Computed values

crystal	system	functional	remark	electromechanical coupling factor kt² [%]
indium-doped wurtzite Ga₀.₇₅Sc₀.₂₅N (4.17% of cation sites)	stress-free, one quasi-random Ga34Sc12In2N48 cell	HSE	not checked against measurements	6.8
gadolinium-doped wurtzite GaN (16.7% of cation sites)	(0001) film at -2% biaxial strain, one quasi-random Ga40Gd8N48 cell	r2SCAN+rVV10	not checked against measurements	1.7
lanthanum-doped wurtzite Al₀.₆₇Sc₀.₃₃N (16.7% of cation sites)	(0001) film at -1% biaxial strain, one quasi-random Al24Sc16La8N48 cell	LDA	the same calculation in r2SCAN+rVV10 missed its lab check	13.4
lutetium-doped wurtzite Ga₀.₇₅Sc₀.₂₅N (4.17% of cation sites)	stress-free, one quasi-random Ga34Sc12Lu2N48 cell	r²SCAN	not checked against measurements	7.9
wurtzite AlN with Be on 4.17% of the cation sites and Hf on 4.17% of the cation sites	stress-free, one quasi-random Al44Be2Hf2N48 cell	LDA	the same calculation in r2SCAN+rVV10 missed its lab check	9.4
wurtzite AlN with Lu on 33.3% of the cation sites	stress-free, one quasi-random Al32Lu16N48 cell	HSE	the same calculation in r2SCAN+rVV10 missed its lab check	16.2
AlN (wurtzite), Mg content 8.33% and Sn content 8.33% of cation sites	stress-free, one quasi-random Al40Mg4Sn4N48 cell	r²SCAN	the same calculation in r2SCAN+rVV10 missed its lab check	7.8
wurtzite GaN co-doped with Mg on 8.33% of cation sites and O on 8.33% of anion sites	stress-free, one quasi-random Ga44Mg4N44O4 cell	r2SCAN+rVV10	not checked against measurements	2.2